{"formula": "ZrPt", "sg": "Cmcm", "case": "Pt migration by the vacancy mechanism, path: the easiest", "xc": "r2SCAN on a learned potential's paths", "migration barrier [eV]": 1.80}
{"formula": "rhombohedral AlLaO3", "sg": "R-3c", "case": "fluorine–vacancy pair moving on the oxygen sublattice, q = +3", "xc": "r²SCAN", "remark": "The guest and the vacancy have formal charges of one sign, so they may repel, and be kept together only by the definition", "energy barrier for three-dimensional migration [eV]": 0.69, "highest TS energy among impurity hops [eV]": 0.64}
{"formula": "tetragonal TiSrO3", "case": "copper hopping between interstitial positions, q = +2, unpaired electrons: 1", "xc": "RPA+ on r2SCAN's orbitals", "remark": "this method missed its lab check", "migration barrier in all three dimensions [eV]": 1.87}
{"formula": "rutile SnO2", "case": "chlorine–vacancy pair moving on the oxygen sublattice, q = +3", "xc": "HSE", "remark": "this method missed its lab check", "migration barrier in all three dimensions [eV]": 1.86}